| Formula | Space group | System | Functional | Result |
|---|---|---|---|---|
| MgInBr$_{3}$ | #221 | - | r2SCAN meta-GGA | length of lattice vector a 5.284 Å; theoretical density 4.263 g cm⁻³; average nearest-neighbor distance 2.861 Å; mean Br–neighbor distance (2 nearest neighbors) 2.642 Å |
| InGaP$_{2}$ | #156 | 1.5 GPa | r2SCAN meta-GGA | length of lattice vector a 3.973 Å; unit-cell edge length c 6.584 Å; theoretical density 4.547 g cm⁻³; average nearest-neighbor distance 2.398 Å; distance from gallium to the closest atom in its first coordination shell 2.348 Å; distance from gallium to the furthest atom in its first coordination sphere 2.409 Å |